Calculated properties

formula  space group  system  theory  remark  result
Ca3Pd4Y  P4/mmm, tetragonal  -  DFT (PBEsol)  -  average volume per atom 20.9 A^3/atom
BiHO6Se2  Cc, monoclinic  sheet, 3-layer  rVV10  doubtful  ionisation energy 4.87 eV